Computed values

| Crystal | Space group | System | Method | Remark | Isotropic ⁷³Ge hyperfine coupling a [MHz] | Axial ⁷³Ge hyperfine coupling b (A∥ = a + 2b) [MHz] |
|---|---|---|---|---|---|---|
| aluminium nitride (AlN) | - | substitutional Ge impurity at the Al site adjacent to a substitutional Ge impurity at the Al site, charge -1, spin 1/2, about Cs symmetry, nucleus: Ge with 3 N at 2.02 to 2.04 Å, part of the defect, 2.81 Å from the atom with the most spin | PBEsol on HSE06 geometries | this charge is never the stable one; the isotropic part lacks core polarization | -92.9 | -2.85 |
| diamond-cubic Ge | Fd-3m | C on Ge's site next to N on Ge's site, at the measured lattice, charge -2, spin 1/2, about C1 symmetry, nucleus: Ge with 3 Ge at 2.49 to 2.54 Å, 3.22 Å from the atom with the most spin | r2SCAN on HSE06 geometries | probably depends on the cell's size; rough, as it's sensitive to the k-mesh; the isotropic part lacks core polarization | -135 | -5.11 |
| zinc-blende Si0.5Ge0.5 | F-43m, No. 216 | H interstitial defect adjacent to a substitutional Sn impurity at the Ge site, an ordered alloy, charge 0, spin 1/2, about C3v symmetry, nucleus: Ge with 4 Si at 2.39 to 2.41 Å and 1 H at 2.74 Å, 3.88 Å from the atom with the most spin, mean of 3 alike | r2SCAN on HSE06 geometries | this charge is never the stable one; sensitive to the k-mesh; rough, as it's sensitive to the k-mesh; the isotropic part lacks core polarization | -9.77 | -1.75 |
| rutile germanium(IV) oxide | - | Ge vacancy adjacent to a substitutional Sb impurity at the Ge site, charge -2, spin 1/2, about C1 symmetry, nucleus: Ge with 6 O at 1.87 to 1.94 Å, 3.27 Å from the atom with the most spin | HSE06 | the isotropic part lacks core polarization | 1.43 | -0.08 |
| cubic yttrium sesquioxide | Ia-3, No. 206 | substitutional Zr impurity at the Y site adjacent to a substitutional Ge impurity at the Y site, charge +1, spin 1/2, on the Y site with 6 O at a mean 2.28 Å and the Y site with 6 O at a mean 2.28 Å, about C1 symmetry, nucleus: Ge with 3 O at 1.84 to 1.90 Å, part of the defect and with the most spin | r2SCAN on HSE06 geometries | this charge is never the stable one; the isotropic part lacks core polarization | -825 | -15.7 |